| Compound | Space group | System | Functional | Result |
|---|---|---|---|---|
| Ti3GeO8 | No. 47 | constrained to the Sn3GeO8 lattice | DFT-r2SCAN | ⟨d_NN⟩ 2.010 angstrom; mean distance between the titanium site and the 6 closest atoms 2.029 angstrom |
| PdPbS4 | C2/m | on the lattice of PdSnS4 | r2SCAN+D3(BJ) | ⟨d_NN⟩ 2.431 angstrom; mean distance between the lead site and the 6 closest atoms 2.630 angstrom |
| ZrTe4 | No. 124 | constrained to the TiTe4 lattice | DFT-r2SCAN | ⟨d_NN⟩ 2.876 angstrom; mean distance between the zirconium site and the 8 closest atoms 2.981 angstrom |
| TiRuNiAl | No. 99 | constrained to the TiRuRhAl lattice | DFT-r2SCAN | ⟨d_NN⟩ 2.598 angstrom; mean distance between the nickel site and the 14 closest atoms 2.795 angstrom |
| tetradymite-type Bi2Te2Se | No. 166 | +3% strain along the [1-100] axis, no transverse cell relaxation | r2SCAN+D3(BJ) | ⟨d_NN⟩ 3.062 angstrom; d_min(Te–first shell) 3.051 angstrom; largest Te–ligand distance in the first coordination shell 3.069 angstrom |
| Mo3WN2 | No. 25 | +2% strain along the [001] axis, no transverse cell relaxation | DFT-r2SCAN | ⟨d_NN⟩ 2.123 angstrom; d_min(N–first shell) 2.111 angstrom; largest N–ligand distance in the first coordination shell 2.274 angstrom |
| Nb3SeTe8 | No. 12 | +3.38% shear deformation between [100] and [010] | r2SCAN+D3(BJ) | ⟨d_NN⟩ 2.762 angstrom; d_min(Te–first shell) 2.733 angstrom; largest Te–ligand distance in the first coordination shell 2.975 angstrom |
| Al4Ga | No. 87 | constrained to the Al4Si lattice | DFT-r2SCAN | ⟨d_NN⟩ 2.778 angstrom; mean distance between the gallium site and the 12 closest atoms 2.796 angstrom |
| CaMgGe | No. 186 | constrained to the CaMgSn lattice | DFT-PBEsol | ⟨d_NN⟩ 2.984 angstrom; mean distance between the germanium site and the 10 closest atoms 3.227 angstrom |
| CoB | Pnma | +3% shear strain between [001] and [010] | DFT-r2SCAN | ⟨d_NN⟩ 1.940 angstrom; d_min(B–first shell) 1.817 angstrom; largest B–ligand distance in the first coordination shell 2.130 angstrom |
| Mg4SSe3 | No. 221 | -1.5% strain along the [001] axis, no transverse cell relaxation | DFT-r2SCAN | ⟨d_NN⟩ 2.660 angstrom; d_min(Mg–first shell) 2.660 angstrom; largest Mg–ligand distance in the first coordination shell 2.700 angstrom |
| MoW3O12 | No. 6 | (001) plane strained biaxially by +1.6%, remaining dimensions unchanged | DFT-HSE06 | ⟨d_NN⟩ 1.781 angstrom |
| LaRhP | I41md | -2.4% uniaxial strain along [110], other dimensions held | DFT-r2SCAN | ⟨d_NN⟩ 2.609 angstrom; d_min(P–first shell) 2.373 angstrom; largest P–ligand distance in the first coordination shell 2.390 angstrom |
| SrCO3 | Imm2 | on the lattice of BaCO3 | DFT-HSE06 | ⟨d_NN⟩ 1.555 angstrom; mean distance between the strontium site and the 10 closest atoms 2.905 angstrom |
| NaSrSb | F-43m | on the lattice of NaSrAs | DFT-r2SCAN | ⟨d_NN⟩ 3.117 angstrom; mean distance between the antimony site and the 8 closest atoms 3.117 angstrom |
| BaLa2O2 | No. 139 | constrained to the BaY2O2 lattice | DFT-r2SCAN | ⟨d_NN⟩ 2.663 angstrom; mean distance between the lanthanum site and the 4 closest atoms 2.334 angstrom |